DFT results

Crystal & Symmetry & Functional & Remark & Enthalpy of mixing ΔH_mix from the Pmm2 end members PbSnSeTe and PbSnSTe [meV atom⁻¹] \\
\hline
orthorhombic ordered PbSnSe0.5S0.5Te & Pmm2, orthorhombic & M06-SX & doubtful: it includes the strain energy of another functional's geometry & 1.461 \\